Computed values

[r2SCAN on HSE06 geometries] wurtzite GaN, N antisite on the Ga site, charge -1, spin 1/2, about Cs symmetry, nucleus: Ga with 4 N at 1.91 to 1.98 Å, 3.0 Å from the atom with the most spin, mean of 2 alike (remark: the isotropic part lacks core polarization; in a test radical the isotropic part was over 25% off the all-electron value): isotropic ⁶⁹Ga hyperfine coupling a = 68.3 MHz, axial ⁶⁹Ga hyperfine coupling b (A∥ = a + 2b) = 4.90 MHz
[r2SCAN on HSE06 geometries] monoclinic Ga2O3, Ga-site vacancy, charge 0, spin 1/2, on the Ga site with 4 O at a mean 1.84 Å, about C1 symmetry, nucleus: Ga with 5 O at 1.87 to 2.08 Å, part of the defect, 3.19 Å from the atom with the most spin (remark: this charge is never the stable one; the isotropic part lacks core polarization; in a test radical the isotropic part was over 25% off the all-electron value): isotropic ⁶⁹Ga hyperfine coupling a = -5.40 MHz, axial ⁶⁹Ga hyperfine coupling b (A∥ = a + 2b) = 0.34 MHz